DFT results

TM gives Sr2Ni3 (space group P-3m1) (remark: doubtful: it includes the strain energy of another functional's geometry) an E_form of 0.0 eV per atom.
rev-vdW-DF2 predicts that the Pd₂PtGe₂(010) surface (space group Cmc2₁, orthorhombic) (thickness t = 6.8 Å) has a DOS near E_F (about ±0.2 eV) of 0.368 states/eV per atom.
r2SCAN+SOC predicts that La_Ba (11-fold site) in Ba₂InTe₄ (space group P2₁/m, monoclinic) (sublattice concentration 1/8) (remark: doubtful) has a DOS near E_F (about ±0.4 eV) of 0.121 states/eV per atom.
HISS gives W_Si in wurtzite-derived BeSiN₂ (sublattice concentration 1/16) a calculated energy gap between occupied and unoccupied states of 3.178 eV, a total magnetic moment per cell of 2 μB and a maximum spin magnetic moment on a single atom of 0.974 μB.
r²SCAN predicts that a free-standing 2D crystal of Sn₅S₆Se₄ has an E_vac − E_CBM of 5.2 eV.
r²SCAN predicts that the Fe₆Co(110) surface (space group I4/mmm, tetragonal) (thickness t = 5.9 Å) has a magnetic moment per atom of 2.7 Bohr magnetons per atom.
PET-OMAD-S (machine-learned potential) gives In_Ga in Y₂Co₄GaGe₃ (space group P4̄m2, tetragonal) (sublattice concentration 1/4) a substitution energy E_sub of 1.1 eV.
GGA-PBEsol gives the Ni₂In₃(112̄0) surface (space group P3̄m1, trigonal) (thickness t = 8.7 Å) a work function Φ of 4.4 eV.
AM05 predicts that V_Cl⁰ in TlHgInCl₆ (space group P312, trigonal) (27-atom supercell, referenced to the pure elements) (remark: doubtful: it includes the strain energy of another functional's geometry) has a ΔE_f of 2.9 eV.
HSE gives S_As in B₃As₂Sb (space group I4̄m2, tetragonal) (sublattice concentration 1/10) (remark: doubtful: it includes the strain energy of another functional's geometry) a substitution energy E_sub of 2.1 eV.
WC predicts that the Pt₅Cu₄(110) surface (space group I4/mmm, tetragonal) (thickness t = 11.4 Å) has a DOS near E_F (about ±0.2 eV) of 0.998 states/eV per atom.
PET-OMat-S (machine-learned potential) gives TaTi3Co12 (space group Immm) a mean atomic volume of 12 Å3/atom.
SOGGA11 gives V_Ge⁰ (site 3 of 3) in SnGe₅Te₆ (space group Pm, monoclinic) (24-atom supercell, referenced to the pure elements) (remark: doubtful: it includes the strain energy of another functional's geometry) a ΔE_f of 0.7 eV.
r2SCAN+SOC predicts that Pt_Cu in Pd₅CuIn₂ (space group Pbam, orthorhombic) (sublattice concentration 1/4) (remark: doubtful: it includes the strain energy of another functional's geometry) has a substitution energy E_sub of 0.1 eV.
HSE predicts that the (100) surface of Cd3Hg2Te5 (space group Imm2) (9.2 Å film) has an E_vac − E_CBM of 3.8 eV.
rigid-ion Morse (force field) predicts that BaSr₂O₃ (space group Immm, orthorhombic) (remark: without LO-TO splitting) has an ω_max(Γ) of 410 cm-1.